Computed values

r²SCAN predicts that ErOF (R-3m) has a highest polar longitudinal frequency of 592 cm-1. r²SCAN+U and HSE06 gives CrB2O4 (C2/c) a highest polar longitudinal frequency of 1256 cm-1. r²SCAN predicts that monoclinic SrSO3 (P21/m, monoclinic) has a highest polar longitudinal frequency of 1028 cm-1. r²SCAN and r²SCAN+rVV10 gives orthorhombic Sr3GeSe4 (Pmn21, orthorhombic) a highest polar longitudinal frequency of 217 cm-1.